DFT results

* cubic AlAs(110)/cubic Ge(110) heterointerface: r2SCAN+rVV10 with HSE06 band edges valence offset (film less substrate) -1.29 eV, conduction offset (film less substrate) 0.02 eV; vs expt.: the interface of Ge with AlAs: valence band offset = 0.95 eV (in size, photoemission), conduction band offset = 0.67 eV (in size, average, amorphous or crystalline Ge on AlAs and AlAs on Ge(100), photoemission)
* monoclinic Cu2SiSe3(010)/tetragonal ZnGeAs2(110) heterointerface: r2SCAN+rVV10 with HSE06 band edges valence offset (film less substrate) -0.09 eV, conduction offset (film less substrate) 0.31 eV
* rhombohedral KPrS2(0001)/tetragonal Bi2O2Te(112) heterointerface: r2SCAN+rVV10 with HSE06 band edges (remark: 4f levels left out) valence offset (film less substrate) -0.56 eV
* Pn-3m Cu2O(110) on Fddd InOF(101): r2SCAN+rVV10 with HSE06 band edges valence offset (film less substrate) 2.43 eV, conduction offset (film less substrate) 1.24 eV
* cubic AlP(110)/M-GdNbO4(010) heterointerface: r2SCAN+rVV10 with HSE06 band edges (remark: 4f levels left out) valence offset (film less substrate) 3.35 eV, conduction offset (film less substrate) 0.43 eV
* I-42d ZnGeAs2(110) on F-43m AlAs(110): HSE06 (remark: not checked against measurements) valence offset (film less substrate) 0.61 eV, conduction offset (film less substrate) -0.32 eV
* hexagonal CdS(11-20)/cubic Ag2O(110) heterointerface: r2SCAN+rVV10 with HSE06 band edges valence offset (film less substrate) -0.22 eV, conduction offset (film less substrate) 0.94 eV
* tetragonal CdSnAs2(101)/tetragonal AgInSe2(101) heterointerface, fit 2: r2SCAN+rVV10 with dielectric-dependent hybrid r2SCAN band edges (remark: this method missed its lab check) valence offset (film less substrate) 0.98 eV, conduction offset (film less substrate) 0.12 eV
* orthorhombic Al4CO4(110)/trigonal La2O2S(0001) heterointerface: r2SCAN+rVV10 with HSE06 band edges valence offset (film less substrate) -0.49 eV, conduction offset (film less substrate) 0.63 eV
* cubic Ge(100)/SiC(110) (F-43m) heterointerface: r2SCAN+rVV10 with HSE06 band edges valence offset (film less substrate) 1.68 eV, conduction offset (film less substrate) 0.12 eV
* tetragonal AgGaS2(101)/P-AuBr(001) heterointerface: r2SCAN+rVV10 with HSE06 band edges valence offset (film less substrate) -0.15 eV, conduction offset (film less substrate) -0.38 eV
* rhombohedral CuAlO2(01-12)/orthorhombic BaMgF4(010) heterointerface: r2SCAN+rVV10 with HSE06 band edges valence offset (film less substrate) 5.29 eV, conduction offset (film less substrate) -0.67 eV
* columbite-type CaNb2O6(100)/cubic ZnGa2O4(111) heterointerface: r2SCAN+rVV10 with HSE06 band edges valence offset (film less substrate) -1.25 eV, conduction offset (film less substrate) -0.39 eV
* orthorhombic Y3TaO7(100)/orthorhombic GeSe(001) heterointerface: r2SCAN+rVV10 with HSE06 band edges valence offset (film less substrate) -3.63 eV, conduction offset (film less substrate) 0.10 eV
* F-43m GaAs(100) on I-42d ZnSnP2(100), fit 2: r2SCAN+rVV10 with dielectric-dependent hybrid r2SCAN band edges (remark: not checked against measurements) valence offset (film less substrate) 0.25 eV, conduction offset (film less substrate) -0.19 eV; vs expt.: the interface of GaAs with ZnSnP2: valence band offset = 0.13 eV (GaAs's edge is the higher), conduction band offset = 0.03 eV (in size, staggered gaps)
* F-43m CuBr(110) on Pmc21 AlGaN2(100) [wurtzite (11-20)]: r2SCAN+rVV10 with HSE06 band edges valence offset (film less substrate) 0.84 eV, conduction offset (film less substrate) -1.36 eV
* I-43d Bi4Ge3O12(100) on P-31m Li2ZrF6(10-10): r2SCAN+rVV10 with HSE06 band edges valence offset (film less substrate) 2.87 eV
* chalcopyrite AgInTe2(001)/zinc-blende AgI(100) heterointerface, fit 2: r2SCAN+rVV10 (remark: not checked against measurements) valence offset (film less substrate) 0.23 eV, conduction offset (film less substrate) -0.93 eV
* cubic GaP(111)B/hexagonal ZnS(0001)A [4H polytype] heterointerface: r2SCAN+rVV10 with HSE06 band edges valence offset (film less substrate) 0.73 eV, conduction offset (film less substrate) -0.50 eV; vs expt.: the interface of ZnS with GaP: valence band offset = 0.83 eV (GaP's edge is the higher)
* I-42d MgSiAs2(001) on F-43m ZnSe(100), fit 2: HSE06 (remark: not checked against measurements) valence offset (film less substrate) 0.44 eV, conduction offset (film less substrate) -0.16 eV
* cubic CuI(110)/cubic CdSe(110) heterointerface, fit 2: r2SCAN+rVV10 with HSE06 band edges (remark: this method missed its lab check) valence offset (film less substrate) 0.65 eV, conduction offset (film less substrate) 1.81 eV
* P2/c InNbO4(110) on Ia-3 In2O3(110): r2SCAN+rVV10 with HSE06 band edges valence offset (film less substrate) -0.14 eV, conduction offset (film less substrate) 2.12 eV
* tetragonal PrSF(001)/orthorhombic PdS2(001) heterointerface: r2SCAN+rVV10 with HSE06 band edges (remark: 4f levels left out) valence offset (film less substrate) -1.30 eV, conduction offset (film less substrate) -0.13 eV
* tetragonal InGaAs2(112) [zincblende (110)]/CrVO4-type InVO4(001) heterointerface: r2SCAN+rVV10 with HSE06 band edges valence offset (film less substrate) 2.73 eV, conduction offset (film less substrate) -1.36 eV
* tetragonal CuInSe2(101)/hexagonal MoSe2(0001) heterointerface: r2SCAN+rVV10 with HSE06 band edges valence offset (film less substrate) 0.05 eV, conduction offset (film less substrate) -0.61 eV
* tetragonal InGaAs2(100) [zincblende (110)]/cubic GaSb(110) heterointerface: r2SCAN+rVV10 (remark: not checked against measurements) valence offset (film less substrate) -0.55 eV, conduction offset (film less substrate) -0.61 eV
* rhombohedral RbTmO2(10-14)/ε-GaSe(0001) heterointerface: r2SCAN+rVV10 with HSE06 band edges (remark: 4f levels left out) valence offset (film less substrate) 0.42 eV, conduction offset (film less substrate) 3.75 eV
* B3 BeTe(110)/tetragonal CuGaSe2(110) heterointerface, fit 3: HSE06 (remark: this method missed its lab check) valence offset (film less substrate) 0.05 eV, conduction offset (film less substrate) 1.06 eV
* I-42m Cu2HgGeS4(110) on Fm-3m SrSe(100): r2SCAN+rVV10 with HSE06 band edges valence offset (film less substrate) 0.02 eV, conduction offset (film less substrate) -1.84 eV
* tetragonal AgInSe2(110)/cubic CuI(110) heterointerface: r2SCAN+rVV10 with dielectric-dependent hybrid r2SCAN band edges (remark: not checked against measurements) valence offset (film less substrate) -0.24 eV, conduction offset (film less substrate) -2.14 eV
* P213 FeSi(110) on F-43m TaRuSb(110): r2SCAN+rVV10 with HSE06 band edges valence offset (film less substrate) 0.30 eV, conduction offset (film less substrate) 0.51 eV
* cubic InP(110)/tetragonal InGaAs2(100) [zincblende (110)] heterointerface, fit 3: r2SCAN+rVV10 with HSE06 band edges (remark: this method missed its lab check) valence offset (film less substrate) -0.53 eV, conduction offset (film less substrate) 0.29 eV